Calculated properties

a collision-limit estimate on r2SCAN-D4//PBE0-D3(BJ) gives the gas-phase reaction GeMe3(dmp) → GeMe3 + dmp (dmp: 3-dimethylaminopropyl) (remark: not checked against measurements) a log10 of an upper bound on the high-pressure rate constant in s⁻¹ (200 °C) of -12.1, a log10 of an upper bound on the high-pressure rate constant in s⁻¹ (300 °C) of -6.4 and a log10 of an upper bound on the high-pressure rate constant in s⁻¹ (400 °C) of -2.3.

PBEsol on rescaled r2SCAN geometries gives the bound H–vacancy pair, with the vacancy on the C site, in ZrC in Fm-3m, No. 225 (H next to 6 Zr) (remark: not checked against measurements) a binding energy of interstitial H to the vacancy (positive if they attract, without zero-point energy) of 1.63 eV and a binding energy of interstitial H to the vacancy (positive if they attract, with zero-point energy from r2SCAN) of 1.80 eV.

RPBE predicts that RuAl in Pm-3m, No. 221 (in compression along [100], other stresses relaxed) (remark: past the first instability in r2SCAN) has a true compressive stress (at 28% compressive strain) of 133.1 GPa and a true compressive stress (at 30% compressive strain) of 155.3 GPa.

HSE06 on r2SCAN geometries gives a Zn atom (bonded to 5 O; to 4 O without the defect; 2.56 Å from the defect) at interstitial H (charge +1; as a hydroxyl; nearest metals Zn at 2.2 Å, Ga at 2.4 Å, Zn at 2.6 Å, Zn at 2.7 Å and In at 2.7 Å) in a-InGaZnO4 obtained at a quenching rate of 270 K ps⁻¹ (remark: such values missed their lab check; a learned potential made the glass) a quadrupole coupling C_Q of ⁶⁷Zn of 12.3 MHz.

scalar-relativistic MP2 gives a free pair of neutral cadmium and iridium atoms (lowest electronic state found, head-on collision, by centre-of-mass energy) (remark: not checked against measurements) a distance of closest approach (at 300 eV) of 0.988 Å.

HSE06 on r2SCAN+rVV10 geometries gives a 180° wall with an (100) wall plane in the polar o-phase (Pca2_1) of ZrO2 (with the tetragonal pattern kept and the polar layers shifted by half a cell, at +1% biaxial strain across the polar axis) (remark: not checked against measurements) a calculated band gap (of a single domain, on the supercell's k-mesh) of 5.52 eV, a calculated band gap (with the walls, on the supercell's k-mesh) of 5.52 eV, a valence band edge relative to a single domain's of -0.02 eV and a conduction band edge relative to a single domain's of -0.01 eV.

HSE06 on r2SCAN geometries gives a Zn atom (neighbours O at 1.97, 2.02, 2.03 and 2.05 Å; H at 1.71 Å; nearest metal Zn at 2.79 Å; 1.71 Å from the defect) at interstitial H (charge 0; as H on metal; nearest metals Zn at 1.7 Å, Zn at 2.1 Å, Zn at 2.5 Å, Zn at 2.8 Å and Zn at 3.1 Å) in amorphous In-Zn oxide (In:Zn = 1:3) (remark: a learned potential made the glass; the structure isn't a minimum in HSE06; the isotropic part lacks core polarization; this form is never the stable one in HSE06) an isotropic ⁶⁷Zn hyperfine coupling of -41.2 MHz, a principal ⁶⁷Zn hyperfine value (smallest in size) of -19.2 MHz, a principal ⁶⁷Zn hyperfine value (middle in size) of -44.7 MHz and a principal ⁶⁷Zn hyperfine value (largest in size) of -59.7 MHz.

DFT (PBEsol) gives wz-ZnO with Mg on 25% of all cation sites, ordered into alternate cation layers along c (stress-free, Zn36Mg12O48 cell, lowest unconstrained path found for polarization reversal in 48 formula units) (remark: not checked against measurements) a switching barrier of 54.4 meV per formula unit.